First-principles data

r2SCAN+rVV10 gives a (130) slab of Cd<sub>2</sub>ZnSe<sub>3</sub> [Imm2] a surface energy σ of 0.60 J m-2. r²SCAN gives a (110) slab of Cs<sub>2</sub>HgSnSe<sub>4</sub> [I-42m] (remark: may be polar) a surface energy σ of 0.64 J m-2. r²SCAN gives the (0001) surface of LaZnSn [P63/mmc] a surface energy σ of 1.21 J m-2. r2SCAN+rVV10 gives the (10-1) surface of Pb2TeO5 [C2/c] a surface energy σ of 0.67 J m-2.